DFT results

DFT-r2SCAN predicts that Ba2GaMg4Si3 (P-4m2) has an imaginary part of the interband dielectric function at 0.5 eV of 20, an imaginary part of the interband dielectric function at 0.75 eV of 16, an imaginary part of the interband dielectric function at 1 eV of 15, an imaginary part of the interband dielectric function at 1.25 eV of 12, an imaginary part of the interband dielectric function at 1.5 eV of 8.9 and an imaginary part of the interband dielectric function at 2 eV of 11. DFT-r2SCAN gives VMn2Zn (P4/mmm) an imaginary part of the interband dielectric function at 0.5 eV of 3.8, an imaginary part of the interband dielectric function at 0.75 eV of 11, an imaginary part of the interband dielectric function at 1 eV of 17, an imaginary part of the interband dielectric function at 1.25 eV of 14, an imaginary part of the interband dielectric function at 1.5 eV of 21 and an imaginary part of the interband dielectric function at 2 eV of 20. DFT-r2SCAN predicts that K4NaZn3F12 (Im-3m) has an imaginary part of the interband dielectric function at 3 eV of 1.4 and an imaginary part of the interband dielectric function at 5 eV of 0.00. DFT-r2SCAN gives AuIn4Pt2 (R-3m) an imaginary part of the interband dielectric function at 3 eV of 14 and an imaginary part of the interband dielectric function at 5 eV of 4.8.